r2SCAN meta-GGA run on LaCuGa3 [I-4m2] finished: n(Ga 4s) per atom summed over filled states = 1.0, normalized first moment of the occupied Ga 4s projected density of states about E_F = -6.97 eV, n(Ga 4p) per atom summed over filled states = 2.2, normalized first moment of the occupied Ga 4p projected density of states about E_F = -3.14 eV
r2SCAN meta-GGA run on ZrTi2Ni3PdAs4 [Pm] finished: n(Pd 4d) per atom summed over filled states = 9.2, normalized first moment of the occupied Pd 4d projected density of states about E_F = -3.91 eV, n(As 4s) per atom summed over filled states = 1.6, normalized first moment of the occupied As 4s projected density of states about E_F = -12.21 eV, n(As 4p) per atom summed over filled states = 3.8, normalized first moment of the occupied As 4p projected density of states about E_F = -4.38 eV
r2SCAN meta-GGA run on ScCo3Ru3P4 [P-6m2] finished: n(Sc 3d) per atom summed over filled states = 2.0, normalized first moment of the occupied Sc 3d projected density of states about E_F = -3.08 eV, n(Co 3d) per atom summed over filled states = 7.9, normalized first moment of the occupied Co 3d projected density of states about E_F = -2.21 eV, n(Ru 4d) per atom summed over filled states = 7.3, normalized first moment of the occupied Ru 4d projected density of states about E_F = -3.21 eV
r2SCAN+U run on KTiVF6 [C2/c] finished: n(K 3p) per atom summed over filled states = 6.0, potassium 3p band centre (filled states only, valence band top at zero) = -13.59 eV, n(Ti 3d) per atom summed over filled states = 1.9, titanium 3d band centre (filled states only, valence band top at zero) = -4.11 eV, n(V 3d) per atom summed over filled states = 3.4, vanadium 3d band centre (filled states only, valence band top at zero) = -0.72 eV
r2SCAN meta-GGA run on Ba6Rh2PtAu [R3] finished: n(Ba 5p) per atom summed over filled states = 6.0, normalized first moment of the occupied Ba 5p projected density of states about E_F = -13.86 eV, n(Rh 4d) per atom summed over filled states = 9.1, normalized first moment of the occupied Rh 4d projected density of states about E_F = -1.53 eV, n(Pt 5d) per atom summed over filled states = 9.5, normalized first moment of the occupied Pt 5d projected density of states about E_F = -2.79 eV
r2SCAN meta-GGA run on SmRu2Si2 [I4/mmm] finished: n(Sm 5d) per atom summed over filled states = 2.0, normalized first moment of the occupied Sm 5d projected density of states about E_F = -2.73 eV, n(Ru 4d) per atom summed over filled states = 7.5, normalized first moment of the occupied Ru 4d projected density of states about E_F = -2.46 eV, n(Si 3p) per atom summed over filled states = 2.7, normalized first moment of the occupied Si 3p projected density of states about E_F = -3.45 eV
r2SCAN meta-GGA run on Hf2PdPtSn2 [Pm] finished: n(Sn 5s) per atom summed over filled states = 1.3, tin 5s band centre (filled states only, valence band top at zero) = -7.83 eV, n(Sn 5p) per atom summed over filled states = 3.1, tin 5p band centre (filled states only, valence band top at zero) = -2.84 eV
r2SCAN meta-GGA run on CuAu4Zn2Sn [R-3m] finished: n(Cu 3d) per atom summed over filled states = 9.8, normalized first moment of the occupied Cu 3d projected density of states about E_F = -2.72 eV, n(Au 5d) per atom summed over filled states = 9.7, normalized first moment of the occupied Au 5d projected density of states about E_F = -5.02 eV, n(Zn 3d) per atom summed over filled states = 10, normalized first moment of the occupied Zn 3d projected density of states about E_F = -7.89 eV
r2SCAN meta-GGA run on Cu4InGa [F-43m] finished: n(Ga 4s) per atom summed over filled states = 1.3, normalized first moment of the occupied Ga 4s projected density of states about E_F = -6.03 eV, n(Ga 4p) per atom summed over filled states = 2.4, normalized first moment of the occupied Ga 4p projected density of states about E_F = -3.89 eV
r2SCAN meta-GGA run on LaIrO5 [P-1] finished: n(La 5d) per atom summed over filled states = 1.1, normalized first moment of the occupied La 5d projected density of states about E_F = -3.45 eV, n(La 4f) per atom summed over filled states = 0.2, normalized first moment of the occupied La 4f projected density of states about E_F = -2.43 eV, n(Ir 5d) per atom summed over filled states = 5.8, normalized first moment of the occupied Ir 5d projected density of states about E_F = -5.70 eV
r2SCAN+rVV10 run on La2RhTe [R-3m] finished: n(Te 5s) per atom summed over filled states = 1.6, normalized first moment of the occupied Te 5s projected density of states about E_F = -11.44 eV, n(Te 5p) per atom summed over filled states = 4.4, normalized first moment of the occupied Te 5p projected density of states about E_F = -3.14 eV
r2SCAN meta-GGA run on Pr2Ir3Ge5 [Ibam] finished: n(Pr 5d) per atom summed over filled states = 2.3, normalized first moment of the occupied Pr 5d projected density of states about E_F = -2.85 eV, n(Ir 5d) per atom summed over filled states = 8.1, normalized first moment of the occupied Ir 5d projected density of states about E_F = -3.16 eV, n(Ge 4s) per atom summed over filled states = 1.4, normalized first moment of the occupied Ge 4s projected density of states about E_F = -9.21 eV
r2SCAN meta-GGA run on Hf4ZnInC2 [P-6m2] finished: n(Hf 5d) per atom summed over filled states = 3.0, normalized first moment of the occupied Hf 5d projected density of states about E_F = -2.60 eV, n(Zn 3d) per atom summed over filled states = 9.9, normalized first moment of the occupied Zn 3d projected density of states about E_F = -6.80 eV, n(In 5s) per atom summed over filled states = 1.1, normalized first moment of the occupied In 5s projected density of states about E_F = -5.43 eV
r2SCAN meta-GGA run on La2IrSn [Cmcm] finished: n(La 5d) per atom summed over filled states = 2.1, normalized first moment of the occupied La 5d projected density of states about E_F = -2.33 eV, n(La 4f) per atom summed over filled states = 0.2, normalized first moment of the occupied La 4f projected density of states about E_F = -1.99 eV, n(Ir 5d) per atom summed over filled states = 8.0, normalized first moment of the occupied Ir 5d projected density of states about E_F = -2.71 eV
r2SCAN meta-GGA run on NiPt3 [Imm2] finished: n(Ni 3d) per atom summed over filled states = 8.7, normalized first moment of the occupied Ni 3d projected density of states about E_F = -2.23 eV, n(Pt 5d) per atom summed over filled states = 9.0, normalized first moment of the occupied Pt 5d projected density of states about E_F = -3.52 eV
r2SCAN+rVV10 run on RaVSeS2 [Amm2] finished: n(V 3d) per atom summed over filled states = 3.7, normalized first moment of the occupied V 3d projected density of states about E_F = -2.40 eV, n(Se 4p) per atom summed over filled states = 4.8, normalized first moment of the occupied Se 4p projected density of states about E_F = -2.43 eV, n(S 3p) per atom summed over filled states = 4.8, normalized first moment of the occupied S 3p projected density of states about E_F = -2.82 eV